At the HSE06 level, a vacancy on the C site near the interface of SiO2 on the polar faces of 4H-polytype SiC, model 3 (SiC side of interface 1 between Si-face 4H-SiC(0001) and SiO2, depth 6.4 Å, site with bonds to 4 Si) (remark: one site in one model; this method missed its lab check) shows an isotropic 29Si hyperfine splitting constant of the atom bearing the most spin density, in the -1 charge state of -353.3 MHz. At the HSE06 level, a near-interfacial V_Si center in a Si3N4-on-Si(001) stack (9.3 Å from interface 1 into the Si, bonded to 4 Si atoms) (remark: one site in one model; the defect moves or rebonds away from this site; this method missed its lab check) shows an isotropic 29Si hyperfine splitting constant of the atom bearing the most spin density, in the -1 charge state of -300.4 MHz.